Calculated properties

Formula & System & Theory & Remark & log10 of the site-normalized net reaction rate in s⁻¹ at 150 °C, with competing channels neglected & log10 of the site-normalized net reaction rate in s⁻¹ at 250 °C, with competing channels neglected & log10 of the site-normalized net reaction rate in s⁻¹ at 350 °C, with competing channels neglected \\
\hline
amorphous SiO2 with 4.1 OH per nm² & reaction [C4H7O2]* + Ru(EtCp)2 → EtCp* + [C4H7O2]Ru(EtCp) (Ru(EtCp)2 = bis(ethylcyclopentadienyl)ruthenium) at a full inhibitor layer of butanoic acid (bound by nPrCOOH + OH* → C4H7O2* + H2O; 3.4 per nm²), less one molecule per cell,, 1.45 nm² cell, gas at 10 Pa & transition-state theory on optB88-vdW//r2SCAN+rVV10 & not checked against measurements; from a constrained structure, not a true saddle; one patch of a glass that a learned potential made; the slab has a lower form; with estimated vibrations & -37.2 & -30.8 & -26.3 \\